First-principles data

Crystal & Symmetry & System & Method & Remark & γ$_{surf}$ [J m⁻²] \\
\hline
tetragonal CoCuTi$_{6}$(100) slab & I4/mmm, #139 & 4.2 Å film & GGA-PBEsol & - & 1.88 \\
tetragonal BiLa$_{2}$Te(101) slab & I4$_{1}$/amd, #141 & 11.6 Å film & WC & doubtful: it includes the strain energy of another functional's geometry & 0.76 \\
monoclinic AgRbS$_{3}$(001) slab & C2/c, #15 & 10.5 Å film & PET-OMat-S (machine-learned potential) & - & 0.07 \\
NaO2Cl & C2/c & (100) surface, 11.6 Å film & LDA & doubtful: it includes the strain energy of another functional's geometry & 0.28 \\
AgCu3 & Imma & (110) surface, 7.9 Å film & HSE & doubtful: it includes the strain energy of another functional's geometry & 1.27 \\
Hf2Cu2Ga & P4/mbm & (100) surface, 13.0 Å film & HSE & doubtful: it includes the strain energy of another functional's geometry & 1.92 \\
orthorhombic GaIn$_{2}$N$_{5}$Sc$_{2}$(010) slab & Immm, #71 & 9.1 Å film & LDA & doubtful: it includes the strain energy of another functional's geometry & 1.17 \\
tetragonal NbNi$_{8}$(100) slab & I4/mmm, #139 & 15.0 Å film & HSE & doubtful: it includes the strain energy of another functional's geometry & 1.53 \\
monoclinic Mo$_{6}$Nb$_{3}$W(100) slab & P2$_{1}$/m, #11 & 15.0 Å film & optB88-vdW & doubtful: it includes the strain energy of another functional's geometry & 3.20 \\
monoclinic Ge$_{3}$S$_{2}$Se$_{3}$Sn$_{2}$(010) slab & Cm, #8 & 4.0 Å film & MACE-MPA-0 (machine-learned potential) & - & 0.09 \\
hexagonal MoNi$_{2}$(10-10) slab & P6/mmm, #191 & 10.5 Å film & GAM & doubtful: it includes the strain energy of another functional's geometry & 2.75 \\
Sc2NiAl4Ge2 & I4/mmm & (101) surface, 7.8 Å film & PET-OMat-S (machine-learned potential) & - & 1.18 \\
orthorhombic Ge$_{3}$NiPt$_{5}$(010) slab & Amm2, #38 & 17.3 Å film & GGA-PBEsol & - & 1.44 \\
trigonal O$_{6}$Ti$_{2}$W(10-10) slab & P-31m, #162 & 4.3 Å film & GGA-PBEsol & doubtful & 1.58 \\
Nb4AlSiC2 & P-6m2 & (11-20) surface, 7.8 Å film & MACE-MPA-0 (machine-learned potential) & - & 2.27 \\
monoclinic strontium tellurate (SrTeO$_{4}$) & C2/c, #15 & (001) surface plane, 6.2 Å film & GGA-PBEsol & - & 0.84 \\
monoclinic strontium orthogermanate (Sr$_{2}$GeO$_{4}$) & P2$_{1}$/m, #11 & (100) surface plane, 10.8 Å film & rigid-ion Morse (force field) & - & 0.57 \\
orthorhombic Ag$_{2}$SbSeTe$_{2}$(010) slab & Cmc2$_{1}$, #36 & 10.8 Å film & GGA-PBEsol & - & 0.10 \\
monoclinic FePTe(001) slab & P2$_{1}$/c, #14 & 13.7 Å film & GGA-PBEsol & - & 1.27 \\
orthorhombic MgSe$_{2}$Zn(010) slab & Pmc2$_{1}$, #26 & 7.1 Å film & WC & doubtful: it includes the strain energy of another functional's geometry & 0.47 \\
orthorhombic Au$_{3}$Pd$_{4}$(010) slab & Immm, #71 & 7.9 Å film & EAM (force field) & - & 1.37 \\
tetragonal Cu$_{5}$Sc$_{4}$Zr(101) slab & P4/mmm, #123 & 12.6 Å film & r2SCAN+rVV10 & doubtful: it includes the strain energy of another functional's geometry & 1.96 \\
NaCl-type neodymium(III) nitride(110) slab & - & 5.3 Å film & PET-OMat-S (machine-learned potential) & - & 1.88 \\
trigonal AuCoCu$_{4}$Sn$_{6}$(10-10) slab & P-3m1, #164 & 3.5 Å film & GGA-PBEsol & - & 0.89 \\
tetragonal Co$_{2}$Si$_{2}$Y(100) slab & I4/mmm, #139 & 7.7 Å film & PET-OMAD-S (machine-learned potential) & - & 2.24 \\
hexagonal Ca$_{3}$Sn(10-10) slab & P6$_{3}$/m, #176 & 12.4 Å film & GGA-PBEsol & - & 0.73 \\
InSnI3 & C2/m & (110) surface, 8.6 Å film & MACE-MPA-0+D3(BJ) (machine-learned potential) & - & 0.22 \\
monoclinic CdCuGaS$_{3}$(010) slab & Cm, #8 & 3.8 Å film & PET-OMat-S (machine-learned potential) & - & 0.27 \\
Y3Ni2AuIn3 & P-62m & (10-10) surface, 13.0 Å film & HSE & doubtful: it includes the strain energy of another functional's geometry & 1.38 \\
orthorhombic lithium metatantalate (LiTaO$_{3}$) & Cmcm, #63 & (010) surface plane, 7.5 Å film & MACE-MPA-0+D3(BJ) (machine-learned potential) & - & 2.87 \\
scheelite-type calcium molybdenum oxide(001) slab & - & 11.3 Å film & WC & doubtful: it includes the strain energy of another functional's geometry & 0.45 \\
CaAg2Ge2 & I4/mmm & (100) surface, 8.6 Å film & HSE & doubtful: it includes the strain energy of another functional's geometry & 0.92 \\